PBEsol on rescaled r2SCAN geometries run on HfN (space group Fm-3m), free-standing 1.05 nm diameter [110] nanowire, 24 atoms per repeat, as Hf12N12, 300 K, current along the wire (remark: not checked against measurements; another spin state competes) finished: ballistic-limit conductance (chemical potential shift Δμ = -0.2 eV) = 5.40 G₀, ballistic-limit conductance (chemical potential shift Δμ = -0.1 eV) = 5.09 G₀, ballistic-limit conductance (chemical potential shift Δμ = +0.1 eV) = 5.17 G₀, ballistic-limit conductance (chemical potential shift Δμ = +0.2 eV) = 4.64 G₀